First-principles data

the gas-phase reaction MoPhCl5 → MoCl5 + Ph was studied in a collision-limit estimate on ωB97M-V//PBE0-D3(BJ) (remark: not checked against measurements; unsure, as CCSD(T) disagrees; at the collision or kT/h limit), where its log10 of an upper bound on the high-pressure rate constant in s⁻¹ (300 °C) equals 13.1 and its log10 of an upper bound on the high-pressure rate constant in s⁻¹ (400 °C) equals 13.1.

the product complex of the gas-phase reaction Hf(CH3CH(CH3)O)4 + SiH3OH → Hf(CH3CH(CH3)O)3(OSiH3) + CH3CH(CH3)OH (singlet; second reactant: a molecular model of a lone silanol, in its smallest model; surface modeled: silica) was studied in ωB97X-D3(BJ), where its Hf-O distance (bond that the reaction breaks) equals 2.34 Å, its Hf-O Mayer bond order (bond that the reaction breaks) equals 0.33, its H-O distance (bond that the reaction breaks) equals 2.20 Å, its H-O Mayer bond order (bond that the reaction breaks) equals 0.02, its Hf-O distance (bond that the reaction forms) equals 2.03 Å and its Hf-O Mayer bond order (bond that the reaction forms) equals 0.76.

Within transition-state theory on optB88-vdW//r2SCAN+rVV10, the reaction O-H* + HfCp2Cl2 → O-Hf(C5H5)2Cl* + HCl (HfCp2Cl2 = dichlorobis(cyclopentadienyl)hafnium) on amorphous Ta2O5 with 4.7 OH per nm² (1.27 nm² cell, gas at 10 Pa) (remark: r2SCAN+rVV10 missed its lab check on sticking probabilities; one patch of a glass that a learned potential made; the slab has a lower form; with estimated vibrations) is found to have a log10 of the net rate per site in s⁻¹, ignoring competing reactions (150 °C) of 3.9, a log10 of the net rate per site in s⁻¹, ignoring competing reactions (250 °C) of 4.0, a log10 of the net rate per site in s⁻¹, ignoring competing reactions (350 °C) of 3.8 and a log10 of the net rate per site in s⁻¹, ignoring competing reactions (450 °C) of 3.2.

Within r2SCAN+rVV10 on rescaled rev-vdW-DF2 geometries, Co/Si-terminated CoSi₂(110) with one Si atom in the outermost plane replaced by Ru (remark: the same calculation in rev-vdW-DF2 missed its lab check on pure metals; metastable, as a structure with a displaced host atom lies lower) is found to have a substitution energy (Ru taken from solid Ru, Si returned to solid Si) of 1.41 eV and a segregation energy (from the like site 3.8 Å deep, negative if this site is favored) of 0.49 eV.

the TS1 structure for attack of HCl on Ti(OH)₃-OTi(OH)₃ (a molecular model of TiO₂) leading to Ti–O cleavage in water (3 further explicit waters, etchant at 1 mol/L, its parts already together, a path on which the metal first binds the new group; at this point: Ti-Cl forms) was studied in ωB97M-V/SMD//B3LYP-D4, where its Ti-O Wiberg bond order (bond to the leaving group) equals 0.90, its intrinsic atomic orbital charge on the central Ti equals 1.47 e, its intrinsic atomic orbital charge on the leaving O equals -0.72 e and its Ti-Cl Wiberg bond order (forming bond) equals 0.18.

the gas-phase reaction SbH2(OEt) → SbH3 + MeCHO was studied in r2SCAN-D4//PBE0-D3(BJ) (remark: not checked against measurements), where its activation enthalpy at 298 K (one step) equals 208.4 kJ/mol.

the Hf adatom on the Si-terminated C49 HfSi₂(021) surface (ideal, unreconstructed surface) was studied in DFT (r2SCAN) (remark: not checked against measurements; a lower path may exist; uses lower magnetic states in which it wasn't relaxed; another, rearranged cut of this plane is lower; this ideal face wouldn't be stable in equilibrium), where its Vineyard attempt frequency (across [100]) equals 4.6 THz and its magnitude of the saddle's imaginary frequency (across [100]) equals 1.5 THz.

Within PBEsol on HSE06 geometries, Fe replacing Ti (Fe_Ti) in rutile TiO₂ [#136] (charge +1, spin 3/2, about C2v symmetry, nucleus: O with 3 Ti at 1.88 to 2.20 Å, 4.34 Å from the atom with the most spin) (remark: this charge is never the stable one; the ground state is unsure) is found to have an isotropic ¹⁷O hyperfine coupling a of 0.17 MHz, an axial ¹⁷O hyperfine coupling b (A∥ = a + 2b) of 0.19 MHz, a quadrupole coupling eQVzz/h of ¹⁷O of -2.02 MHz and a net spin on the atom (in its Voronoi cell) of -0.001 electrons.

Within PBE0-D3(BJ)//ωB97X-D3(BJ), the gas-phase dissociative ionization e⁻ + CClBrI2 → CBrI2⁺ + Cl + 2 e⁻ is found to have a thermochemical threshold energy at 0 K of 10.33 eV.

Within r2SCAN+rVV10//rev-vdW-DF2, the elementary step CH₃CC* → CH₂CC* + H* at the Ni/Si-terminated (111) surface of NiSi (remark: the same calculation in rev-vdW-DF2 missed its lab check) is found to have an activation barrier from the adsorbed reactant of 0.65 eV.

Within DFT (PBEsol), a random distribution of titanium vacancies in TiAl [#123] (12% of Ti sites, equivalent to 5.9 per 100 total lattice sites) (remark: a cell changed shape, which a film might not allow) is found to have a root-mean-square displacement of the atoms from their lattice sites of 0.07 Å and a largest principal strain against the perfect crystal at equal volume (in any cell, uncertain by up to 2 points) of 3.3 %.

Within r2SCAN-D4/SMD//B3LYP-D4 with no outer waters, the aqueous conversion of [CoCl4(OH)]²⁻ (trigonal bipyramidal, quintet) to [CoCl4(OH)(H2O)]²⁻ (octahedral, quintet) (any H2O consumed or released counted as liquid water) (remark: not checked against measurements) is found to have a standard Gibbs energy change at 25 °C of 21.7 kJ/mol.

the gas-phase dissociative electron attachment e⁻ + Rh(CNMe) → Rh + CNMe⁻ (as loosely held pieces) (CNMe: methyl isocyanide) was studied in B2GP-PLYP-D3(BJ)//ωB97X-D3(BJ) (remark: not checked against measurements; a ground state's spin is unsure; an atom's spin-orbit lowering may be too small), where its thermochemical threshold energy at 0 K equals 2.49 eV.

Within PBEsol ΔSCF on r2SCAN+rVV10 geometries, a Si atom (in Cl5Si2; bonded to 2 Cl and Si, and to Si of the surface) of the adsorbed product of the step Si-H* + Si2Cl6 → Si-Si(SiCl3)Cl2* + HCl (SiCl3 = trichlorosilyl) on Si(100)-(2×1), with one H on each dimer atom (coverage 0.85 per nm²) (remark: not checked against measurements; the product may have lower forms) is found to have a core-level Si 2p3/2 binding-energy shift (relative to Si bonded to 3 Cl and Si in gaseous Si2Cl6) of -2.84 eV.

Within LDA on r2SCAN+rVV10 geometries, a free-standing (111) slab of polar orthorhombic (Pca21) Hf₀.₅Zr₀.₅O₂ with 5 cation layers (c as the polar axis, Hf layers alternating with Zr layers, each surface carrying 1 adsorbed HF per 45 Å²) (remark: not checked against measurements; includes the effect of the field from its faces' net charge) is found to have an excess energy per surface area (mean of both faces, relative to the crystal and free HF at 0 K) of 0.724 J/m², an energy relative to the bulk monoclinic (P21/c) phase and free HF at 0 K of 248.4 meV per cation and an energy change from the bare film (per HF taken up, negative if favorable) of -2.454 eV.

Within rev-vdW-DF2, an ordered monolayer of the thiol C12H23F3S (R-SH → RS* + H*, R = 12,12,12-trifluorododecyl, H* on a surface anion) on clean (001) surface of monoclinic WO₃ (surface density 1.84 molecules per nm², 1 in each cell) (remark: protons moved, so the layer isn't quite the equation's product) is found to have a number of gauche bonds in the tails of 0 per cell, a mean number of bonds to the surface of 1 per molecule and a bond length from the molecule's S to the surface's W of 2.81 Å.